{"compound": "VRb2O3", "space_group": "Cmce", "method": "derived from Berry phases for the Born charges (r2SCAN+U)", "largest principal component of the Born dynamical charge on vanadium [e]": 3.54}
{"compound": "V4SrO9", "space_group": "P4/n", "method": "derived from Berry phases for the Born charges (r2SCAN+U)", "largest principal component of the Born dynamical charge on vanadium [e]": 3.73}
{"compound": "V2MgO5", "space_group": "Cmcm", "method": "derived from Berry phases for the Born charges (r2SCAN+U)", "largest principal component of the Born dynamical charge on vanadium [e]": 3.72}